Computed values

crystal, symmetry, system, functional, remark, result
monoclinic AgPdZnSi2, "C2, monoclinic", -, HSE12, doubtful, Pd2ZnSi2–Ag2ZnSi2 mixing energy (C2/m endmembers as reference) 8.378 meV/atom
tetragonal Nb2Mo3, "P4/mmm, tetragonal", "(110) face, thickness t = 4.5 Å", r2SCAN+SOC, -, calculated VBM–CBM gap 0.00 eV
B2 cesium hydride, -, "(110) face, thickness t = 7.9 Å", r2SCAN+D3(BJ), doubtful: it includes the strain energy of another functional's geometry, surface energy σ 0.26 J m⁻²
tetragonal Ni2AuCu, "P4mm, tetragonal", -, PBEsol+DMFT, -, max. long-lived d moment (PM state) 0.341 Bohr magnetons; largest instantaneous d-shell magnetic moment 1.020 Bohr magnetons; mass enhancement m*/m 2.328